compound  space group  case  theory  remark  result
bare Ru(0001)  -  surface Ru atom (bonded to 9 Ru, and to 2 C of the adsorbate; 0.1 Å above the adsorbate-free surface's top heavy atom) beside intact adsorbed Ru(acac)3, coverage 0.63 per nm²  r2SCAN on r2SCAN+rVV10 geometries  partly dissociated, with a bond stretched by over 18%  ground-state partial charge on Ru from Bader analysis 0.08 e; Bader charge of Ru with the core hole (hole charge included) -0.22 e
Mo$_{3}$Si (trimolybdenum silicide)  Pm$\bar{3}$n  ruthenium diffusion by exchange with a vacancy, Mo-site substitutional–vacancy pair, vacancy also on the Mo site  r2SCAN  -  q$_{Bader}$(Ru) at the transition state -0.60 e; m_Ru at the TS 0 Bohr magnetons; saddle-point relaxation volume -4.0 Å³; d$_{min}$(Ru-Mo) at the TS 2.48 Å; d$_{min}$(Ru-Si) at the TS 2.52 Å
amorphous HfO$_{2}$ with 6.7 F atoms/nm²  -  Ru atom (bonded to 10 C) of intact adsorbed Ru(EtCp)2, surface coverage 0.84 nm⁻²  r2SCAN on r2SCAN+rVV10 geometries  one small patch, and a learned potential made the glass; the surface is metastable, as it has a lower form  ground-state partial charge on Ru from Bader analysis 0.59 e; Bader charge of Ru with the core hole (hole charge included) 0.36 e; screening electrons gained by the adsorbate with the core hole (Bader count, which overstates charge transfer) 0.09
intermetallic OsAl  Pm$\bar{3}$m  ruthenium diffusion by exchange with a vacancy, Al-site substitutional–vacancy pair, vacancy also on the Al site  r2SCAN  -  q$_{Bader}$(Ru) at the transition state 0.20 e; m_Ru at the TS 1.39 Bohr magnetons; saddle-point relaxation volume 3.4 Å³; d$_{min}$(Ru-Os) at the TS 2.56 Å; d$_{min}$(Ru-Al) at the TS 2.97 Å